When an O atom (bonded to 3 In; to 4 In without the defect; 3.28 Å from the defect) at interstitial H (charge -1; as a hydroxyl; nearest metals Zn at 2.4 Å, In at 2.5 Å, Zn at 2.7 Å, In at 2.8 Å and In at 3.0 Å) in a-In–Ga–Zn–O with cation ratio In:Ga:Zn = 4:1:1 is calculated with DFT-r2SCAN (remark: such values missed their lab check; a learned potential made the glass; it may ionize in a larger cell; metals trap two of the electrons, and in HSE06 such forms are almost never as stable as charge +1; the sign means little, as η is near 1), the ¹⁷O quadrupolar coupling constant C_Q is 3.86 MHz and the asymmetry parameter η of the electric field gradient tensor is 0.98.

When Br-substituted 2H-MoS2 (P63/mmc, 1.56% of S replaced, N_Br = 5.8×10²⁰ cm⁻³) (bulk layered crystal, periodic array of neutral dopants, at the undoped r2SCAN+rVV10 lattice, site symmetry m, no spin-orbit coupling) is calculated with TASK on r2SCAN+rVV10 geometries (remark: not checked against measurements; another form is close in energy, and other methods may prefer it), the dopant-induced energy shift of the lowest level arising from conduction-band-edge splitting in the majority-spin channel is -0.452 eV, the spectral weight of the lowest sublevel of the split conduction band edge (majority spin) is 9 %, the doping-induced conduction band edge shift ΔE_c for the second split level from the bottom (majority spin) is -0.122 eV, the spectral weight of level 2 (second-lowest in energy) of the split conduction band edge, majority spin is 12 %, the doping-induced energy shift of the 3rd-lowest sublevel of the split conduction band edge, majority spin is -0.052 eV and the spectral weight of the third-lowest component of the split conduction band edge, spin majority is 38 %.

We ran r2SCAN+rVV10 on r2SCAN geometries on Ga interstitial in a-Ga2O3 (mean over cells' lowest sites) (remark: not checked against measurements; a learned potential made the glass; charge or spin leaves the guest in some cells; a charge between them is left out, as it didn't stay on the guest) and found that its (+3/+1) level relative to the valence band maximum is 2.00 eV.

We ran PBEsol at r2SCAN's lattice on Al on Zr's site next to N on O's site in monoclinic ZrO2 (P21/c) (charge +2, at a 3-fold site of O, C1 symmetry, local vibrational mode: the only one) (remark: its lab check passed, but had no case like this) and found that its harmonic wavenumber ν̃ is 977 cm^-1.

We ran r2SCAN+rVV10//rev-vdW-DF2 on Ir(hfac)(CO)2 adsorbed on Ir(100) (hfac: hexafluoroacetylacetonate) (remark: the same calculation in rev-vdW-DF2 missed its lab check) and found that its chemisorption or physisorption energy (negative if bound) is -4.24 eV and its formation energy (reference states: Ir(s), CH4(g), H2O(g), HF(g), H2(g)) is 11.28 eV.

When an ordered monolayer of the alcohol C10H5F17O (R-OH → RO* + H*, R = 1H,1H,2H,2H-perfluorodecyl, H* on a surface anion) on bare tetragonal SrTiO3(001), SrO-ended is calculated with r2SCAN+rVV10 on rev-vdW-DF2 geometries (remark: not checked against measurements; a small difference, which magnifies errors), the differential reaction energy per molecule from 1.65 to 2.20 molecules/nm² (negative = favorable) is -2.1 eV and the differential reaction energy per molecule from 2.20 to 3.30 molecules/nm² (negative = favorable) is -1.9 eV.

We ran PBEsol on rescaled r2SCAN geometries on a free-standing [10-10] nanowire (d = 0.59 nm) of Ti (P6_3/mmc) (8 atoms per repeat) (remark: this method missed its lab check on elements' work functions; partly reconstructed from the ideal cut) and found that its work function is 3.37 eV.

We ran PBEsol on HSE06 geometries on a nearest-neighbor Y_Hf–Al_Hf pair in HfZrO4 (Pc) (polar orthorhombic phase, Hf and Zr in alternate (001) planes, charge -1, spin 1/2, about C1 symmetry, nucleus: Al with 6 O at 1.90 to 2.01 Å, part of the defect, 1.9 Å from the atom with the most spin) (remark: this charge is never the stable one; the isotropic part lacks core polarization) and found that its ²⁷Al isotropic hyperfine coupling constant is -24.7 MHz and its ²⁷Al dipolar hyperfine coupling b (A_∥ = a_iso + 2b) is 0.81 MHz.

We ran r2SCAN on HSE06 geometries on Co on Al's site in wurtzite AlN (P63mc) (charge -1, spin 3/2, about C3v symmetry, nucleus: Al with 4 N at 1.86 to 1.90 Å, 3.07 Å from the atom with the most spin, mean of 3 alike) (remark: the isotropic part lacks core polarization) and found that its ²⁷Al isotropic hyperfine coupling constant is 0.84 MHz and its ²⁷Al dipolar hyperfine coupling b (A_∥ = a_iso + 2b) is 0.62 MHz.

We ran RPBE//rev-vdW-DF2 on CHCN(a) → CH(a) + CN(a) at the Al-terminated NiAl(100) surface (remark: not checked against measurements) and found that its energy change of the surface reaction, each species adsorbed on its own is 0.26 eV.

When a C atom (bonded to 3 H, and to Si of the surface) of intact adsorbed CH3 on clean (001)-oriented C54 TiSi2 surface (coverage 0.64 per nm²) is calculated with RPBE ΔSCF on r2SCAN+rVV10 geometries (remark: its lab check passed, but had no case like this; the thin slab distorts; the surface is metastable, as it has a lower form), the C 1s core-level binding energy relative to E_F (calibrated against one experimental peak) is 284.32 eV.

When an As_Al center in alpha-Al2O3 (R-3c) (net spin 0 μB at charge 0 and 1 μB at charge -1) is calculated with HISS, the mass-weighted structural difference ΔQ = (Σ m_i ΔR_i²)^½ between charge states 0 and -1 is 5.13 amu^½ Å and the max. atomic displacement, 0/-1 is 0.55 angstrom.